Computed values

Crystal & Space group & Case & Theory & Remark & Result \\
\hline
Ni$_4$In$_3$Si$_3$ & Pm & - & SevenNet-0 (machine-learned potential) & doubtful: it relaxed to a cell whose proportions differ from the given one's by over 8%; without LO-TO splitting & maximum zone-center phonon frequency (no LO-TO splitting) 399 cm-1 \\
Ba$_2$TiSnO$_6$ & P4/mmm & under an applied pressure of 3 GPa & rigid-ion Morse (force field) & - & atomic volume 13.2 A^3/atom \\